Simulation summary

DFT-LDA run on WPt2Co (space group Cmcm), at 4 GPa finished: density of states within about 0.2 eV of the Fermi level = 0.959 states/eV per atom, spin polarisation near the Fermi level = -15.47 %, largest spin moment on one atom = 0.215 μB